First-principles data

BHN(C(CH3)(NCH3))(CH3)* → Me-amd* + BH* on the Ni(111) surface (Me-amd: N,N'-dimethylacetamidinate) was studied in r²SCAN+rVV10//rev-vdW-DF2 (remark: the same calculation in rev-vdW-DF2 missed its lab check), where its intrinsic activation energy of the surface step, from the adsorbed reactant equals 0.83 eV.

the reaction TiCpCl2* → TiCpCl* + Cl* on N/Ti-terminated TiN(100) was studied in r²SCAN+rVV10//rev-vdW-DF2 (remark: the same calculation in rev-vdW-DF2 missed its lab check), where its intrinsic activation energy of the surface step, from the adsorbed reactant equals 0.68 eV.

the reaction Ru(tmm)* → Ru* + tmm* on Ru(10-11) (tmm: trimethylenemethane) was studied in r²SCAN+rVV10//rev-vdW-DF2 (remark: the same calculation in rev-vdW-DF2 missed its lab check; an earlier saddle may be higher), where its intrinsic activation energy of the surface step, from the adsorbed reactant equals 0.36 eV.

the reaction CH2CH* → CH2C* + H* on Rh(211) was studied in RPBE//rev-vdW-DF2, where its intrinsic activation energy of the surface step, from the adsorbed reactant equals 0.64 eV.

Within optB88-vdW//rev-vdW-DF2, CH2CH(ads) → CH2C(ads) + H(ads) on RhAl(110) with mixed Al/Rh termination (remark: the same calculation in rev-vdW-DF2 missed its lab check) is found to have an intrinsic activation energy of the surface step, from the adsorbed reactant of 0.50 eV.

Within r²SCAN+rVV10//rev-vdW-DF2, the decomposition of adsorbed Ta(NH2)I4 to adsorbed Ta(NH)I4 and adsorbed H on the nitrogen-terminated (10-11) face of ε-TaN (remark: the same calculation in rev-vdW-DF2 missed its lab check; the barrier may be far too high, as the path may not begin at the reactant's lowest pose) is found to have an intrinsic activation energy of the surface step, from the adsorbed reactant of 1.14 eV.

Within rev-vdW-DF2, splitting of chemisorbed MoO2Br into adsorbed MoO2 and a bromine adatom on Si-terminated Mo3Si(110) (remark: this method missed its lab check) is found to have an intrinsic activation energy of the surface step, from the adsorbed reactant of 0.76 eV.

Within r²SCAN+rVV10//rev-vdW-DF2, the reaction CH2CHCH* → CHCHCH* + H* on Al/Ni-terminated NiAl(110) (remark: the same calculation in rev-vdW-DF2 missed its lab check) is found to have an intrinsic activation energy of the surface step, from the adsorbed reactant of 0.66 eV.